First-principles data

amorphous indium gallium zinc oxide with an atomic ratio of In:Ga:Zn = 1:1:4, O atom (bonded to 1 Ga and 3 Zn at 1.87 to 2.14 Å), quenched structure 1, no defects by LAK on r2SCAN geometries (remark: such values missed their lab check; a learned potential made the glass) => ¹⁷O C_Q 2.54 MHz